Relaxed structures from a DFT study of the aqueous oxidation of the Si-H bond of Si(SiH3)F2-H (a cluster model of silicon) by HO2⁻; 3 further explicit waters, multistep oxidation

They can include metastable forms and fragments. Learned potentials proposed many of the starting structures.

An intermediate (2 F, 11 H, 5 O and 2 Si atoms, charge -1, singlet), relaxed in B3LYP-D4 in a continuum of water:
20
pbc="F F F"
F 0.034 2.335 1.581
Si 0.62 0.742 1.247
F 1.232 -0.956 0.93
Si 2.876 1.297 1.63
H -0.266 0.159 2.288
O 0.109 -1.529 -1.917
O 0.536 -2.581 -1.025
O 0.015 0.833 -0.327
O -2.557 -1.547 -1.783
O -2.694 0.91 -0.593
H 3.135 2.745 1.878
H 3.417 0.561 2.811
H 3.724 0.9 0.468
H 0.815 -2.062 -0.227
H -1.713 1.003 -0.492
H 0.176 0.047 -0.89
H -2.706 -0.67 -1.344
H -2.904 -2.206 -1.161
H -0.891 -1.599 -1.878
H -2.958 1.62 -1.197
